DFT results

Calculations on orthorhombic CoYGe2(1 0 0) (#63) (10.2 Å thick film) with LDA (remark: doubtful: it includes the strain energy of another functional's geometry) yield a surface energy of 1.72 J/m². Calculations on orthorhombic AlCu2TeSe2 (#36) with mBEEF yield a density of states within about 0.4 eV of the Fermi level of 0.556 states/eV per atom. Calculations on bismuth on the arsenic site (8-fold site) in monoclinic tantalum diarsenide (#12) (1 in every 32 substituted) with r²SCAN yield a calculated gap between filled and empty levels of 0.000 eV. With r²SCAN, we obtain for Sn substituting for Fe in AgFeF4 (Cmcm) (1 in 6) (remark: not the ground state) a net spin moment of the cell of 24 μB and a largest spin moment on one atom of 4.065 μB. With GGA-PBEsol, we obtain for selenium on the oxygen site in 3R-copper indium oxide (1 in every 14 substituted) a calculated widest gap near the Fermi level of 0.395 eV and a calculated gap between filled and empty levels of 0.395 eV. Calculations on monoclinic Ni2MnPt6Fe3 (#12) with HSE12s (remark: not the ground state) yield a magnetic moment of 1.64 μB per atom. Calculations on CrB-type tantalum monoboride(1 0 0) (4.9 Å thick film) with PET-OMat-S (machine-learned potential) yield a surface energy of 3.83 J/m². With HSE, we obtain for L12 Cu3Au (#221) a density of states within about 0.4 eV of the Fermi level of 0.224 states/eV per atom. Calculations on Bi substituting for Ni in B2 NiMn (Pm-3m) (12.5% Bi) with GGA-PBEsol (remark: doubtful) yield a density of states within about 0.4 eV of the Fermi level of 0.961 states/eV per atom, a spin polarisation near the Fermi level of -6.55 %, a net spin moment of the cell of 23.12 μB and a largest spin moment on one atom of 3.249 μB. With HSE, we obtain for bismuth on the tin site in rhombohedral magnesium hexafluorostannate (#148) (1 in every 4 substituted) a calculated widest gap near the Fermi level of 3.597 eV, a calculated gap between filled and empty levels of 1.492 eV and a net spin moment of the cell of 1 μB. With r²SCAN, we obtain for silver on the gold site in tetragonal Cu2Au (#139) (with 6.25% silver) a mean distance from the doped site to its 14 nearest neighbours of 2.790 Å and a change in volume per atom of -0.122 %. With HSE, we obtain for Sb substituting for P (4-fold site) in Eu3Cu2Zn2P4 (P-3m1) (1 in 12) a density of states within about 0.4 eV of the Fermi level of 0.047 states/eV per atom, a spin polarisation near the Fermi level of 89.99 %, a net spin moment of the cell of 63 μB and a largest spin moment on one atom of 6.952 μB.